formula; system; theory; remark; ω_harm (intensity-weighted mean) [1/cm]
(101)-oriented alpha-cristobalite SiO₂ with 4.9 Q3 Si-OH surface sites per nm²; "band of the bend of OH bonded to Si (mixed with the Si-O stretch of OH bonded to Si; motion of the slab's own bonds; 2 modes per cell) at the reacting site after the step O-Hf(C5H5)(NMe2)2* → O-HfH(C5H5)(NMe2)* + MeN=CH2 (earlier: HfCp(NMe2)3 binds at O-H and loses NMe2 as HNMe2), computational cell 1.6 nm² in area"; rev-vdW-DF2; "such values missed their lab check in r2SCAN+rVV10; the product may have lower forms"; 976